Calculations on hexagonal GaErO<sub>3</sub>(10-10) with r2SCAN meta-GGA yield a surface formation energy of 1.21 J m⁻².